Computed values

Formula & Symmetry & Case & Functional & V/N [Å^3/atom] \\
\hline
stannite HgCu2SiTe4 & I-42m, no. 121 & at 1 GPa & PBEsol & 27 \\